{"compound": "(001)-oriented anticotunnite Mg₂Si surface", "system": "t_film = 8.0 Å", "method": "DFT (r2SCAN)", "mean nearest-neighbor separation [angstrom]": 2.664, "separation of the film's two opposite outermost atomic planes [angstrom]": 6.136, "separation of the closest pair of atoms [angstrom]": 2.634}
{"compound": "SnPtO₄", "system": "Ge_Sn center in a sheet, x_Ge = 25%", "method": "DFT (r2SCAN)", "ionisation energy [eV]": 7.76}
{"compound": "Sr2CaNbO6", "space_group": "P21/c", "method": "DFT (r2SCAN)", "cell parameter a [angstrom]": 5.804, "cell parameter along the b axis [angstrom]": 5.970, "c-axis length [angstrom]": 10.09}
{"compound": "MnCu₂Ga", "space_group": "#225", "method": "DFT-PBEsol", "lowest q = 0 optical phonon frequency ν_opt (minus sign if imaginary) [1/cm]": 157.3}
{"compound": "(100)-oriented Zr₂PdH₂ surface", "space_group": "#139", "system": "t_film = 4.7 Å", "method": "HSE12s+SOC", "vacuum work function [eV]": 4.03}
{"compound": "La3RuSn", "space_group": "P21/m", "system": "(010) surface, 3.6 Å film", "method": "HISS", "remark": "doubtful: it includes the strain energy of another functional's geometry", "surface energy γ [J/m2]": 0.91}
{"compound": "NbPtCu₄", "space_group": "#216", "system": "Zn_Cu center, substituted fraction x = 1/16", "method": "mBEEF", "mean density of states in a window of roughly ±0.4 eV centred on EF [states/eV per atom]": 0.441}
{"compound": "C15 LaCo₂", "space_group": "#227", "method": "hybrid DFT (HSE06)", "net magnetization [μ_B/atom]": 0.65}
{"compound": "MgCdZnS₃", "space_group": "#44", "method": "TASK", "calculated smallest direct gap [eV]": 3.631}
{"compound": "TaNbMo2P4", "space_group": "P3m1", "system": "Cl substituting for P (site 3 of 8), 12.5% Cl", "method": "DFT-PBEsol", "mean density of states in a window of roughly ±0.4 eV centred on EF [states/eV per atom]": 0.467}
{"compound": "(100)-oriented NaAgF₂ surface", "space_group": "#166", "system": "t_film = 13.6 Å", "method": "DFT-PBEsol", "surface energy γ [J/m2]": 0.20}
{"compound": "(100)-oriented RbKCdO₂ surface", "space_group": "#107", "system": "t_film = 8.0 Å", "method": "DFT-PBEsol", "ionisation energy [eV]": 2.93}
{"compound": "AgZn₂AlSe₄", "space_group": "#121", "system": "As_Se center, substituted fraction x = 1/16", "method": "DFT (r2SCAN)", "cell parameter a [angstrom]": 5.795, "c-axis length [angstrom]": 11.27, "mean distance between the dopant and its 4 nearest neighbours [angstrom]": 2.450, "relative change in volume per atom [%]": -0.037}
{"compound": "Pt₅Se₈Te₂", "space_group": "#2", "system": "S_Se center (site 1 of 4), substituted fraction x = 1/16", "method": "r2SCAN+D3(BJ)", "mean density of states in a window of roughly ±0.4 eV centred on EF [states/eV per atom]": 0.250}
{"compound": "NaLa2FeO6", "space_group": "R-3", "method": "DFT (r2SCAN)", "cell parameter a [angstrom]": 5.673, "c-axis length [angstrom]": 13.19}
{"compound": "(010)-oriented NbRu₄CuAl₄ surface", "space_group": "#38", "system": "t_film = 8.4 Å", "method": "DFT (r2SCAN)", "mean density of states in a window of roughly ±0.2 eV centred on EF [states/eV per atom]": 0.441}
{"compound": "CeRh₂Sn₂", "space_group": "#129", "method": "DFT (r2SCAN)", "mean density of states in a window of roughly ±0.2 eV centred on EF [states/eV per atom]": 1.253, "spin polarisation near the Fermi level [%]": 52.35, "largest atomic spin magnetic moment [μB]": 0.889}
{"compound": "Mo₃WS₈", "space_group": "#44", "method": "rVV10", "volume per atom [A^3/atom]": 18.6}
{"compound": "rock-salt HfC", "system": "Pd_Hf center, x_Pd = 6.25%", "method": "TPSS", "mean density of states in a window of roughly ±0.4 eV centred on EF [states/eV per atom]": 0.161}
{"compound": "(010)-oriented Hf₂NiSi₂ surface", "space_group": "#12", "system": "t_film = 3.8 Å", "method": "DFT (r2SCAN)", "calculated band gap Eg [eV]": 0.00}
{"compound": "Sn₂Ge₂S₃Se₅", "system": "In_Ge center (next to 2 S and 4 Se) in a sheet, substituted fraction x = 1/4", "method": "hybrid DFT (HSE06)", "calculated maximum gap around the Fermi energy [eV]": 1.006, "calculated electronic gap between occupied and empty levels [eV]": 0.000}
{"compound": "CoAgAl₂", "space_group": "#225", "method": "EAM (force field)", "lowest q = 0 optical phonon frequency ν_opt (minus sign if imaginary) [1/cm]": 115.1}
{"compound": "WNi7", "space_group": "P-6m2", "system": "Mn substituting for Ni (site 3 of 3), 1 in 21", "method": "DFT (r2SCAN)", "cell parameter a [angstrom]": 5.022, "c-axis length [angstrom]": 4.100, "mean distance between the dopant and its 12 nearest neighbours [angstrom]": 2.529}
{"compound": "Ti₃Al₇", "space_group": "#2", "method": "r2SCAN+SOC", "mean density of states in a window of roughly ±0.4 eV centred on EF [states/eV per atom]": 0.437}